Calculated properties

When Nb diffusing by the vacancy mechanism in cubic IrAl (Pm-3m) (occupying the Ir lattice site, associated with a missing Ir atom) is calculated with r²SCAN, the QTAIM charge of Nb in the ground-state configuration is -0.01 e, the μ(Nb) in the lowest-energy state is 1.45 μ_B, the relaxation volume in the lowest-energy state is 0.6 Å^3, the shortest Nb-Al distance in the lowest-energy state is 2.65 Å and the shortest Nb-Ir distance in the lowest-energy state is 2.98 Å.

When Nb diffusing interstitially in cubic trimolybdenum silicide (Pm-3n) is calculated with r²SCAN, the QTAIM (Bader) net atomic charge of Nb at the saddle point is 0.35 e, the transition-state niobium magnetic moment is 0 μ_B, the defect relaxation volume in the saddle-point configuration is 28.1 Å^3, the shortest Nb-Mo interatomic distance at the saddle point is 2.19 Å and the shortest Nb-Si interatomic distance at the saddle point is 2.49 Å.

When Nb diffusing by the vacancy mechanism in hexagonal Ti2AlC (P63/mmc) (occupying the Al lattice site, associated with a missing Al atom) is calculated with r²SCAN, the QTAIM charge of Nb in the ground-state configuration is -0.72 e, the μ(Nb) in the lowest-energy state is 0.01 μ_B, the relaxation volume in the lowest-energy state is -0.3 Å^3, the shortest Nb-Ti distance in the lowest-energy state is 2.75 Å and the shortest Nb-Al distance in the lowest-energy state is 2.88 Å.